Calculated properties

At the optB88-vdW//rev-vdW-DF2 level, H<sub>2</sub>_ads → 2 H_ads on Ir(111) (preadsorbed Cp, 1.2 nm⁻²) (1.61 nm² of surface per periodic cell) (remark: the same calculation in rev-vdW-DF2 missed its lab check on clean surfaces' barriers; the saddle is mainly another motion than the bond's breaking) shows an activation energy from the adsorbed reactant of 0.19 eV, an activation energy of the reverse reaction from the separately adsorbed products of 0.98 eV and a TS energy vs. gas-phase reactant of 0.08 eV. According to optB88-vdW//rev-vdW-DF2, the reaction MoO2Br2* → MoO2Br* + Br* on Si-terminated tetragonal MoSi2(112) precovered with 8.1 Cl per nm² (1.24 nm² cell) (remark: the same calculation in rev-vdW-DF2 missed its lab check on clean surfaces' barriers; the surface itself rearranges; an adsorbed state may be short-lived; the layer has a lower arrangement that the search missed; the barrier may be far too high, as the path may not begin at the reactant's lowest pose; the saddle has no imaginary mode on a rigid slab; the layer rearranges into a higher form than its reference, and a lower one may exist; may include a further rebuilding of the surface) has an activation energy from the adsorbed reactant of 1.57 eV. At the RPBE//rev-vdW-DF2 level, the reaction SiH(CH3)3* → Si(CH3)3* + H* on Ru(0001) precovered with 9.8 O per nm² (1.02 nm² cell) shows an activation energy from the adsorbed reactant of 0.55 eV. According to r2SCAN+rVV10//rev-vdW-DF2, the reaction Ni(tmeda)Cl2* → NiCl2* + tmeda* on Al/Ni-terminated NiAl(110) precovered with 21.9 Ni per nm² (1.64 nm² cell, tmeda: tetramethylethylenediamine) (remark: the same calculation in rev-vdW-DF2 missed its lab check on clean surfaces' barriers; may include the slab's own magnetism; the program warned about an electronic state; an adsorbed state may be short-lived; the path may rise further; only an estimate, as no saddle converged; may be bound too weakly, as this method favours another spin; the top lies below the separated reactants or products) has an activation energy from the adsorbed reactant of -0.02 eV.